* Ga3Zn2Mg (space group Cmmm): r2SCAN bulk modulus 67 GPa
* Sc8CAs3Te4 (space group R-3m): r2SCAN average interband ε₂ between 800 and 2500 nm 5.0